Calculated properties

In2AlP3 [P3m1] | r2SCAN meta-GGA | volume: 23.9 Å³ per atom
SnSi2O6 [C222, no. 21] | r²SCAN+SOC | volume: 16.1 Å³ per atom